[DD-RSH-CAM with spin-orbit coupling] LiGeSbSe3 (P3m1): theoretical Eg^dir − Eg (DD-RSH-CAM) = 0.04 eV
[DD-RSH-CAM with spin-orbit coupling] wurtzite-derived WZn3N4: theoretical Eg^dir − Eg (DD-RSH-CAM) = 0.23 eV